* Ta2Si (I4/mcm), spin-restricted: DFT-r2SCAN shear modulus 123 GPa, Young's modulus 314 GPa
* TaMnP (Pnma): DFT-r2SCAN mean voltage with Li down to 0.05 V 0.37 V, capacity for Li down to 0.05 V 301 mAh/g, change of volume with Li down to 0.05 V 118 %
* tI32-BaGe3: DFT-r2SCAN formation energy -0.3 eV/atom
* Ca2PN3 (Cmce): DFT-r2SCAN magnetic moment 0.0 μB/atom